First-principles data

## β-Ga2O3(001) slab in vacuum (6 cation layers, bulk space group C2/m), indexed with a = 12.2 Å, b = 3.0 Å, c = 5.8 Å, (2×1) slab, each surface with 2 adsorbed H2O per 37 Å²
LDA on r2SCAN+rVV10 geometries results
remark: the same calculation in r2SCAN+rVV10 missed its lab check
specific surface energy (mean of both faces, relative to the crystal and free H2O at 0 K): -0.4 J/m2
adsorption energy per H2O relative to the bare film (negative if favorable): -2.430 eV

## unsupported (110) nanosheet comprising 8 cationic layers of orthorhombic Pca21-ZrO2, polar axis [001], H2O-covered surfaces (3 H2O/37 Å² each)
one-shot HSE06 on r2SCAN+rVV10 orbitals and geometries results
remark: the same calculation in r2SCAN+rVV10 missed its lab check
specific surface energy (mean of both faces, relative to the crystal and free H2O at 0 K): -0.3 J/m2
adsorption energy per H2O relative to the bare film (negative if favorable): -1.390 eV

## I41/amd TiO2 (anatase) as a freestanding (001) slab 6 cation layers thick, (2×2) surface cell of 57 Å², 3 HF adsorbed per side
r2SCAN on r2SCAN+rVV10 geometries results
remark: not checked against measurements
specific surface energy (mean of both faces, relative to the crystal and free HF at 0 K): -0.3 J/m2
adsorption energy per HF relative to the bare film (negative if favorable): -1.771 eV

## freestanding (11-20)-oriented film of wurtzite AlN (P63mc, 10 cation layers thick), bare surfaces
LDA on r2SCAN+rVV10 geometries results
remark: not checked against measurements
specific surface energy (mean of both faces): 2.6 J/m2
energy relative to bulk wurtzite (P63mc): 430.0 meV per cation
abs(E_vac(top face) − E_vac(bottom face)): 0.00 eV

## unsupported (010) nanosheet comprising 8 cationic layers of orthorhombic Pca21-Hf0.5Zr0.5O2, 2 H2O adsorbed for every 27 Å² of each face, alternately stacked Hf and Zr planes, polar direction parallel to c
HSE06 on r2SCAN+rVV10 geometries results
remark: the same calculation in r2SCAN+rVV10 missed its lab check
specific surface energy (mean of both faces, relative to the crystal and free H2O at 0 K): 0.0 J/m2
adsorption energy per H2O relative to the bare film (negative if favorable): -1.540 eV

## a free-standing (100) film of 3 cation layers cut from polar orthorhombic (Pmn21) HfO2, indexed on a 3.4 × 5.1 × 3.8 Å cell, bare
r2SCAN on r2SCAN+rVV10 geometries results
remark: not checked against measurements; it may have no barrier to the lower form; only metastable
specific surface energy (mean of both faces): 2.1 J/m2
ΔE vs. bulk monoclinic (P21/c): 1848.5 meV per cation
abs(E_vac(top face) − E_vac(bottom face)): 0.00 eV

## (10-11) Al3Ni2 surface (P-3m1), outer planes as cut: Ni/Ni/Al/Al2 at depths of 0.0/0.1/1.4/1.5 Å, axes: 4.0 × 4.0 × 4.9 Å
RPBE//rev-vdW-DF2 results
remark: not checked against measurements
specific surface energy (at mid-range chemical potentials): 2.6 J/m2

## Cu (copper) (Fm-3m), (210) surface plane, non-reconstructed, misoriented from the (110) plane
LDA on rescaled PBEsol geometries results
remark: not checked against measurements
specific surface energy: 2.2 J/m2
experimental value: Cu (Fm-3m): mean surface energy 1.7 J/m² (solid-vapor)

## free-standing rutile (P42/mnm) SnO2(100) slab with 6 cation layers, +2% in-plane biaxial strain, unpassivated
r2SCAN+rVV10 results
remark: not checked against measurements
specific surface energy (mean of both faces, relative to the equally strained crystal): 1.7 J/m2
energy relative to the bulk rutile (P42/mnm) phase without strain: 581.7 meV per cation
energy of the equally strained crystal that it was cut from relative to the bulk rutile (P42/mnm) phase without strain: 25.3 meV per cation
abs(E_vac(top face) − E_vac(bottom face)): 0.00 eV

## free-standing α-Al2O3 in the corundum structure (R-3c, (11-20) slab, thickness = 6 cation layers), top and bottom surfaces each with 4 HF added per 36 Å², Miller indices of the 4.8 × 4.8 × 13.0 Å cell
LDA on r2SCAN+rVV10 geometries results
remark: not checked against measurements
specific surface energy (mean of both faces, relative to the crystal and free HF at 0 K): -1.6 J/m2
energy above the bulk α polymorph (corundum, R-3c) plus free HF at 0 K: -290.5 meV per cation
adsorption energy per HF relative to the bare film (negative if favorable): -2.205 eV

## freestanding (11-20)-oriented film of wurtzite GaN (P63mc, 10 cation layers thick), each surface carrying 3 added H2O per 29 Å²
r2SCAN on r2SCAN+rVV10 geometries results
remark: the same calculation in r2SCAN+rVV10 missed its lab check
specific surface energy (mean of both faces, relative to the crystal and free H2O at 0 K): -1.2 J/m2
adsorption energy per H2O relative to the bare film (negative if favorable): -1.866 eV

## TiSi (titanium monosilicide) (Pnma), (101) surface plane, outer planes as cut: Ti/TiSi/Si/Si at depths of 0.0/1.0/1.4/2.2 Å, axes: 6.5 × 3.6 × 5.0 Å
optB88-vdW//rev-vdW-DF2 results
remark: not checked against measurements
specific surface energy: 2.4 J/m2

## VSi2 (vanadium disilicide) (P6222), (10-13) surface plane, outer planes as cut: Si2/Si/V2/Si at depths of 0.0/0.3/0.6/1.0 Å
RPBE//rev-vdW-DF2 results
remark: not checked against measurements
specific surface energy (at mid-range chemical potentials): 2.1 J/m2

## a free-standing (100) film of 3 cation layers cut from body-centred tetragonal (P42/mnm) ZnO, indexed on a 5.5 × 5.5 × 3.3 Å cell, bare
r2SCAN+rVV10 results
remark: not checked against measurements
specific surface energy (mean of both faces): 0.9 J/m2
energy relative to bulk wurtzite (P63mc): 415.5 meV per cation
energy of the crystal that it was cut from relative to the bulk wurtzite (P63mc) phase: 76.7 meV per cation
abs(E_vac(top face) − E_vac(bottom face)): 0.00 eV

## free-standing rock-salt (Fm-3m) MgO(100) slab with 8 cation layers, 2×2 cell, with 1 × (O replaced by 2 Cl) on each face per 35 Å² cell
r2SCAN on r2SCAN+rVV10 geometries results
remark: not checked against measurements
specific surface energy (mean of both faces, relative to the crystal and free HCl and H2O at 0 K): 1.0 J/m2
energy relative to the bulk rock salt (Fm-3m) phase and free HCl and H2O at 0 K: 131.1 meV per cation
reaction energy ΔE_r of the pristine film with HCl, releasing H2O, per O replaced by 2 Cl (negative if favourable): -0.304 eV
abs(E_vac(top face) − E_vac(bottom face)): 0.00 eV

## free-standing rutile (P42/mnm) GeO2(110) slab with 4 cation layers, (2×1) surface cell of 36 Å², 1 H2O adsorbed per side
r2SCAN on r2SCAN+rVV10 geometries results
remark: the same calculation in r2SCAN+rVV10 missed its lab check
specific surface energy (mean of both faces, relative to the crystal and free H2O at 0 K): 0.5 J/m2
adsorption energy per H2O relative to the bare film (negative if favorable): -1.412 eV

## CoSi2 (cobalt disilicide) (Fm-3m), (210) surface plane, outer planes as cut: Si2/Co/Si2/Co at depths of 0.0/0.6/1.2/1.8 Å
rev-vdW-DF2 results
remark: not checked against measurements
specific surface energy (at mid-range chemical potentials): 1.9 J/m2
specific surface energy (Si-poor limit): 2.0 J/m2
specific surface energy (Si-rich limit): 1.9 J/m2

## MoSi2 (I4/mmm), (112) surface, outer planes as cut: Mo/Si/Si/Mo at depths of 0.0/0.6/1.3/2.0 Å, axes: 3.2 × 3.2 × 7.9 Å
rev-vdW-DF2 results
remark: not checked against measurements
specific surface energy (at mid-range chemical potentials): 3.3 J/m2
specific surface energy (Si-poor limit): 3.1 J/m2
specific surface energy (Si-rich limit): 3.5 J/m2

## NiSi (nickel monosilicide) (Pnma), (100) surface plane, outer planes as cut: Ni/Ni/Si/Si at depths of 0.0/0.1/1.0/1.7 Å, axes: 5.2 × 3.4 × 5.6 Å
r2SCAN+rVV10//rev-vdW-DF2 results
remark: not checked against measurements
specific surface energy (at mid-range chemical potentials): 3.1 J/m2

## (210) AlPd surface (P213), outer planes as cut: AlPd/Pd/Al/Al at depths of 0.0/0.2/0.3/0.4 Å
r2SCAN+rVV10//rev-vdW-DF2 results
remark: not checked against measurements
specific surface energy: 1.9 J/m2

## TiSi2 (titanium disilicide) (Fddd), (113) surface plane, outer planes as cut: Ti/Ti/Si/Si at depths of 0.0/0.6/0.8/1.4 Å, axes: 4.8 × 8.3 × 8.5 Å
optB88-vdW//rev-vdW-DF2 results
remark: not checked against measurements; in this method the crystal is unstable against its neighbouring phases
specific surface energy (at mid-range chemical potentials): 2.6 J/m2

## Ir (iridium) (Fm-3m), (221) surface plane, non-reconstructed, misoriented from the (111) plane
RPBE on rescaled PBEsol geometries results
remark: not checked against measurements
specific surface energy: 2.4 J/m2

## NbSi2 (niobium disilicide) (P6422), (10-10) surface plane, outer planes as cut: Nb2/Si/Si2/Nb at depths of 0.0/0.8/1.4/2.1 Å
rev-vdW-DF2 results
remark: not checked against measurements
specific surface energy (at mid-range chemical potentials): 3.2 J/m2
specific surface energy (Si-poor limit): 3.1 J/m2
specific surface energy (Si-rich limit): 3.4 J/m2

## CuAl (C2/m), (310) surface, outer planes as cut: Cu/Cu/Al/Al at depths of 0.0/0.3/0.6/0.7 Å, axes: 12.1 × 4.1 × 6.9 Å
optB88-vdW//rev-vdW-DF2 results
remark: not checked against measurements
specific surface energy (at mid-range chemical potentials): 1.5 J/m2

## VAl3 (I4/mmm), (213) surface, outer planes as cut: Al/V/Al/Al at depths of 0.0/0.4/0.7/1.1 Å, axes: 3.8 × 3.8 × 8.3 Å
optB88-vdW//rev-vdW-DF2 results
remark: not checked against measurements
specific surface energy (at mid-range chemical potentials): 1.9 J/m2

## ZrSi2 (zirconium disilicide) (Cmcm), (100) surface plane, axes: 3.7 × 14.8 × 3.7 Å
RPBE//rev-vdW-DF2 results
remark: not checked against measurements
specific surface energy: 1.7 J/m2

## TiN (titanium(III) nitride) (Fm-3m), crystal surface cut parallel to the (9 -1 1) plane, vicinal of (100), no reconstruction, lowest-energy step termination at mid-range μ in PBEsol, lowest CN = 3 (N), N step excess of +0.5 atoms per period over bulk and terrace contributions
PBEsol results
remark: not checked against measurements
specific surface energy (chemical potentials midway between the pure elements' limits): 1.9 J/m2

## Rh2Si (Pnma), (110) surface, outer planes as cut: Si/Si/Rh/Rh at depths of 0.0/0.2/0.4/0.8 Å, axes: 5.5 × 3.9 × 7.4 Å
r2SCAN+rVV10//rev-vdW-DF2 results
remark: not checked against measurements
specific surface energy (at mid-range chemical potentials): 2.5 J/m2

## Al3Ti (titanium trialuminide) (I4/mmm), (112) surface plane, axes: 3.8 × 3.8 × 8.6 Å
rev-vdW-DF2 results
remark: not checked against measurements
specific surface energy: 1.7 J/m2

## RhSi (Pnma), (102) surface, outer planes as cut: Si/Rh/Rh/Si at depths of 0.0/0.6/1.1/1.7 Å, axes: 5.6 × 3.1 × 6.4 Å
RPBE//rev-vdW-DF2 results
remark: not checked against measurements
specific surface energy: 2.1 J/m2

## ScSi (scandium monosilicide) (Cmcm), (021) surface plane, outer planes as cut: Si/Sc/Sc/Si at depths of 0.0/1.1/1.3/2.4 Å, axes: 4.0 × 9.9 × 3.7 Å
r2SCAN+rVV10//rev-vdW-DF2 results
remark: not checked against measurements
specific surface energy: 1.9 J/m2